When the gas-phase dissociative electron attachment e⁻ + BCl2(NEtMe) → BCl(NEtMe) + Cl⁻ is calculated with r²SCAN-D4//ωB97X-D3(BJ) (remark: not checked against measurements), the 0 K thermochemical threshold energy is 1.43 eV.